DD-PBE0 + transition-state theory with r²SCAN prefactors gives interstitial H in amorphous In-Zn-O with an In/Zn atomic ratio of 1/2 (156-atom sample no. 1) (remark: a learned potential made the glass; the activation energy is too high, to judge by measurements) an Arrhenius activation energy of the defect diffusivity (q = +1, 100–400 °C) of 1.11 eV and a log10 D<sub>0</sub> (cm²/s), q = +1, 100–400 °C of -1.4.
r²SCAN+rVV10 gives the reaction O-H* + O-SiH2(NEt2)* → (O)2SiH2* + HNEt2 (later ligand exchange; following O-H* + SiH2(NEt2)2 → O-SiH2(NEt2)* + HNEt2; the grafted Si is bonded to one O of the surface) on amorphous SiO2 with 4.1 OH per nm² (1.45 nm² cell) (remark: may be largely strain; one patch of a glass that a learned potential made) a change in the reaction energy on including ZPE, with the products fully separated of 0.01 eV.
HSE06 (partly with r²SCAN force constants) + T-matrix and Boltzmann transport predicts that Ta on Al's site in wurtzite AlN in P63mc (charge +2, no free-carrier scattering, averaged over directions) (remark: the same calculation in r2SCAN missed its lab check on dopants that give free carriers; the defect's scattering is probably a little low) has a κ<sub>L</sub> at 300 K with 1 × 10¹⁷ defects/cm³ of 337 W m-1 K-1, a k<sub>L</sub> (300 K, defect conc. 1e18 cm⁻³) of 315 W m-1 K-1, a κ<sub>L</sub> at 300 K with 1 × 10¹⁹ defects/cm³ of 235 W m-1 K-1, a 300 K lattice thermal conductivity at a defect density of 1E20 cm-3 of 103 W m-1 K-1 and a lattice thermal conductivity at 300 K for a defect concentration of 1 × 10²¹ cm⁻³ of 26.3 W m-1 K-1.
r²SCAN+rVV10 predicts that ZrO<sub>2</sub>:Gd,Nb (12.5 and 12.5 cat%, respectively) in the monoclinic P21/c phase (stress-free, one quasi-random Zr24Gd4Nb4O64 cell) (remark: not checked against measurements) has a polycrystalline bulk modulus in the Hill approximation of 143 GPa and a modulus of rigidity (Hill average) of 85 GPa.
DFT-r2SCAN gives the F<sub>i</sub>-Al<sub>Si</sub> complex in Si-I (charge 0, C1 symmetry, local vibrational mode: the only one, an asymmetric Si-F-Al stretch) a mode kinetic energy fraction on the defect F of 0.77, a fractional contribution to the mode kinetic energy from a Si neighbour 1.69 Å away from the F of the defect of 0.19, a mode kinetic energy fraction on the defect Al of 0.03 and a tilt of the defect F atom's oscillation direction away from ⟨111⟩ of 1 degrees.
transition-state theory on rev-vdW-DF2//r²SCAN+rVV10 predicts that the reaction Hf(NMe2)4 → C8H23HfN4* + H* (by C-H scission; Hf(NMe2)4 = tetrakis(dimethylamido)hafnium) at a full inhibitor layer of methoxytrimethylsilane (bound by SiMe3(OMe) → SiC4H11O* + ½ H2; 2.5 per nm²), less one molecule per cell, on clean Ru(0001) (1.57 nm² cell, gas at 10 Pa) (remark: not checked against measurements; a higher saddle may lie on the way; an unconfirmed saddle; no path to this product was searched; the inhibitors move aside, over an unknown barrier; with estimated vibrations) has a log10(k<sub>rev</sub>/s⁻¹) at 250 °C of 5.9.
ωB97M-V//ωB97X-D3(BJ) gives dissociative electron attachment to gas-phase Mg(NH<sub>2</sub>)<sub>2</sub> producing Mg(NH<sub>2</sub>)⁻ and NH<sub>2</sub> (remark: not checked against measurements) an E<sub>th</sub> (thermochemical, 0 K) of 2.60 eV.
CCSD(T)//PBE0-D3(BJ) gives the gas-phase reaction InCl2(OtBu) → InCl(OtBu) + Cl (remark: not checked against measurements) a bond dissociation enthalpy at 298 K of 360.3 kJ mol⁻¹.